First-principles data

Calculations on InGaZnO4:Zr (R3m, 25% substitution on the Zn site, [Zr] = 3.1×10²¹ cm⁻³) (layered Ga/Zn ordering, periodically repeated neutral impurities, r2SCAN lattice of the pure host crystal, spin-orbit coupling not included) with TASK on r2SCAN geometries (remark: not checked against measurements) yield a Fermi level relative to the conduction band minimum in the rigid-band model of the undoped host with the same number of electrons of 2.621 eV and a DOS at the Fermi level in the rigid-band approximation (undoped host, same electron density) of 5.4e+21 per eV per cm³.
Calculations on GaAs:S (F-43m, N_S = 8.1×10²⁰ cm⁻³, 3.7% of As sites) (periodically repeated neutral dopants, lattice constants fixed at the undoped r2SCAN values, no SOC) with HSE06 on r2SCAN geometries (remark: not checked against measurements; the sampled k-points may miss some valleys) yield a penetration of the Fermi level into the conduction band of the impurity-free host with as many electrons in a uniform positive background of 0.777 eV.
With r2SCAN meta-GGA, we obtain for InGaZnO4:Ti (R3m, 25% substitution on the In site, [Ti] = 3.1×10²¹ cm⁻³) (layered Ga/Zn ordering, periodically repeated neutral impurities, r2SCAN lattice of the pure host crystal, spin-orbit coupling not included) (remark: not checked against measurements; dopant states pin the Fermi level, so the carrier count is an estimate) an εF − εc of 0.748 eV.
Calculations on Si:Bi (Fd-3m, [Bi] = 9.2×10²⁰ cm⁻³, 1.85% of Si sites) (periodically repeated neutral dopants, lattice constants fixed at the undoped r2SCAN values, no SOC) with TASK on r2SCAN geometries (remark: not checked against measurements) yield a penetration of the Fermi level into the conduction band of the impurity-free host with as many electrons in a uniform positive background of 0.270 eV.
With HSE06 on r2SCAN geometries, we obtain for In2O3:H (Ia-3, 4.17% of O sites, [H] = 1.9×10²¹ cm⁻³) (periodically repeated neutral dopants, lattice constants fixed at the undoped r2SCAN values, no SOC) (remark: not checked against measurements) a penetration of the Fermi level into the conduction band of the impurity-free host with as many electrons in a uniform positive background of 1.774 eV.
With TASK on r2SCAN geometries, we obtain for GaAs:Sn (F-43m, N_Sn = 3.4×10²⁰ cm⁻³, 1.56% of Ga sites) (periodically repeated neutral dopants, lattice constants fixed at the undoped r2SCAN values, no SOC) (remark: not checked against measurements) a Fermi level relative to the conduction band minimum in the rigid-band model of the undoped host with the same number of electrons of 0.539 eV and a DOS at the Fermi level in the rigid-band approximation (undoped host, same electron density) of 2.5e+21 per eV per cm³.
Calculations on N-substituted 4H-SiC (P63mc, 2.08% of C atoms replaced, dopant density 1.0×10²¹ cm⁻³) (neutral dopant in a periodic supercell, quasi-cubic site with 4 Si neighbors, undoped r2SCAN lattice parameters, 3m site symmetry, without SOC) with r2SCAN meta-GGA (remark: not checked against measurements; another form is close in energy, and other methods may prefer it) yield a penetration of the Fermi level into the conduction band of the impurity-free host with as many electrons in a uniform positive background of 0.332 eV.
Calculations on GaAs:S (F-43m, N_S = 3.4×10²⁰ cm⁻³, 1.56% of As sites) (periodically repeated neutral dopants, lattice constants fixed at the undoped r2SCAN values, no SOC) with LAK on r2SCAN geometries (remark: not checked against measurements; the Fermi level is uncertain; the sampled k-points may miss some valleys) yield an εF − εc of 0.570 eV.
Calculations on InGaZnO4:W (R3m, 11.1% substitution on the Ga site, [W] = 1.4×10²¹ cm⁻³) (crystalline, Ga and Zn in distinct layers, ordered neutral dopants, lattice constants fixed at pristine r2SCAN values, dopant site symmetry m, SOC neglected) with HSE06 on r2SCAN geometries (remark: not checked against measurements; another form is close in energy, and other methods may prefer it) yield a Fermi level relative to the conduction band minimum in the rigid-band model of the undoped host with the same number of electrons of 1.329 eV and a DOS at the Fermi level in the rigid-band approximation (undoped host, same electron density) of 2e+21 per eV per cm³.
Calculations on β-Ga2O3 (C2/m) with Si on 2.5% of the Ga sites (9.5×10²⁰ cm⁻³) (periodic array of neutral dopants, site beside 4 O, at the undoped r2SCAN lattice, no spin-orbit coupling) with LAK on r2SCAN geometries (remark: not checked against measurements) yield a Fermi level relative to the conduction band minimum in the rigid-band model of the undoped host with the same number of electrons of 1.024 eV and a DOS at the Fermi level in the rigid-band approximation (undoped host, same electron density) of 1.7e+21 per eV per cm³.
With HSE06 on r2SCAN geometries, we obtain for InAs (F-43m) with Sn on 3.12% of the In sites (5.6×10²⁰ cm⁻³) (periodic array of neutral dopants, at the undoped r2SCAN+rVV10 lattice, no spin-orbit coupling) (remark: not checked against measurements; the sampled k-points may miss some valleys) a penetration of the Fermi level into the conduction band of the impurity-free host with as many electrons in a uniform positive background of 1.378 eV.
Calculations on 3C-SiC:Bi (F-43m, [Bi] = 1.5×10²¹ cm⁻³, 3.12% of Si sites) (periodically repeated neutral dopants, lattice constants fixed at the undoped r2SCAN values, no SOC) with r2SCAN meta-GGA (remark: not checked against measurements) yield an εF − εc of 0.619 eV.
Calculations on InGaZnO4 (R3m) with Sn on 6.25% of the In sites (7.7×10²⁰ cm⁻³) (crystal with Ga and Zn in separate layers, periodic array of neutral dopants, at the undoped r2SCAN lattice, no spin-orbit coupling) with TASK on r2SCAN geometries (remark: not checked against measurements) yield an εF − εc of 0.908 eV.
Calculations on β-Ga2O3 (space group C2/m) doped with 3.2×10²¹ cm⁻³ Sn (8.33% substitution on the Ga sublattice) (neutral dopants periodically arranged on Cs sites with 6-fold oxygen coordination, undoped lattice constants from r2SCAN, SOC omitted) with r2SCAN meta-GGA (remark: not checked against measurements; the Fermi level is uncertain) yield an εF − εc of 1.848 eV.
With LAK on r2SCAN+rVV10 geometries, we obtain for hexagonal 2H-MoSe2 (P63/mmc) with Se sites 1.56% occupied by Br (5.0×10²⁰ dopants/cm³) (layered bulk, neutral dopants in a periodic supercell, undoped r2SCAN+rVV10 lattice parameters, without SOC) (remark: not checked against measurements) a Fermi level relative to the conduction band minimum in the rigid-band model of the undoped host with the same number of electrons of 0.109 eV and a DOS at the Fermi level in the rigid-band approximation (undoped host, same electron density) of 7.3e+21 per eV per cm³.
Calculations on Te-doped InAs (F-43m, 6.25% of As sites substituted, 1.1×10²¹ cm⁻³) (periodically repeated neutral impurity, at the pure host's r2SCAN+rVV10 lattice constants, SOC not included) with r2SCAN meta-GGA (remark: not checked against measurements; the sampled k-points may miss some valleys) yield an εF − εc of 1.413 eV.